First-principles data

- rhombohedral RbCd(NO2)3 [#146]: DFT (r2SCAN) density 3.62 g/cm³, energy above competing phases 98 meV/atom, cohesive energy 3.73 eV/atom
- spinel MgIn2S4: DFT (r2SCAN) density 4.03 g/cm³, energy above competing phases -10 meV/atom, cohesive energy 3.66 eV/atom [expt.: density = 4.132 g/cm³ (spinel, X-ray density)]
- monoclinic NaAl(SO4)2 [#12]: DFT (r2SCAN) density 2.88 g/cm³, energy above competing phases -5 meV/atom, cohesive energy 4.79 eV/atom [expt.: density = 2.85 g/cm³ (monoclinic)]
- monoclinic HBO2 [#7]: DFT (r2SCAN) density 2.67 g/cm³, cohesive energy 5.50 eV/atom [expt.: HBO2 (phase not stated): density = 2.49 g/cm³]
- Y4SiAs3 [Pm-3m]: DFT (r2SCAN) density 5.10 g/cm³, energy above competing phases 103 meV/atom, cohesive energy 5.20 eV/atom, states at Fermi level 0.28 per eV per atom
- Na2Sr6N3 [R-3m]: DFT (r2SCAN) density 2.94 g/cm³, energy above competing phases 3 meV/atom, cohesive energy 3.04 eV/atom, states at Fermi level 0.32 per eV per atom
- monoclinic NaYBr4 [#13]: DFT (r2SCAN) density 3.67 g/cm³, energy above competing phases 13 meV/atom, cohesive energy 3.78 eV/atom
- orthorhombic LiBF4 [#33]: DFT (r2SCAN) density 2.45 g/cm³, cohesive energy 5.06 eV/atom [expt.: LiBF4 (P3121): density = 1.967 g/cm³]